Calculated properties

C₁₄H₁₂N₂S₄ in P-1 was studied in rVV10 (remark: doubtful: the cell isn't fully relaxed), where its mean electron effective mass equals 1.34 m_e.
wurtzite aluminum nitride in P6₃mc (under +3% shear between [1-100] and [11-20]) was studied in TM, where its mean electron effective mass equals 0.30 m_e.
YAB (YAl3B4O12) in R32 (at 12 GPa) was studied in DFT (r2SCAN), where its mean electron effective mass equals 2.20 m_e.
KYIn₂Cl₆ in R3 was studied in DFT (r2SCAN) (remark: doubtful), where its mean electron effective mass equals 0.99 m_e.
Within DFT (r2SCAN), Al₅As₃Se₃ in Pmm2 (at p = 1.5 GPa) is found to have a mean electron effective mass of 0.33 m_e.
Within TM, Ne (neon) in Fm-3m (at p = 4.5 GPa) is found to have a mean electron effective mass of 0.71 m_e. Experimentally, Ne (solid, Fm-3m) at ambient pressure has an electron mass of 0.5 m_e (from Wannier series of Xe impurity, impurity exciton spectra).
Within optB88-vdW, C₅H₄N₂O₂ in P2₁/m (-1% axial strain in the [010] direction) (remark: doubtful) is found to have a mean electron effective mass of 3.26 m_e.
stannite-type CuMn₂InSe₄ was studied in r²SCAN+rVV10, where its mean electron effective mass equals 0.23 m_e.
Within vdW-DF-cx, CdTlN₃O₆ in R3 is found to have a mean electron effective mass of 2.30 m_e.
ScCsTe₂O₈ in P-3m1 was studied in hybrid DFT (HSE06), where its mean electron effective mass equals 0.57 m_e.
C₂H₆Br₅SeTa in Cmc2₁ was studied in optB88-vdW (remark: doubtful), where its mean electron effective mass equals 3.81 m_e.
C10H10O4Te2 in P-1 (at 1 GPa) was studied in SG4 (remark: doubtful), where its mean electron effective mass equals 1.68 m_e.
Within GLLB-SC, ordered Cd₂Ge₀.₅Si₀.₅O₄ in P2/m (biaxially strained by +0.8% in the (010) plane) is found to have a mean electron effective mass of 0.23 m_e.
Within DFT-LDA, AgF₂H in R-3m (biaxially strained by +1% in the (0001) plane) is found to have a mean electron effective mass of 0.54 m_e.
C₁₄H₈Se₂ in P2₁/c (biaxially strained by +1% in the (100) plane) was studied in TASK, where its mean electron effective mass equals 2.48 m_e.
K5AgO2Se in P4/mmm (-2% uniaxial strain along [001]) was studied in DFT (r2SCAN), where its mean electron effective mass equals 1.11 m_e.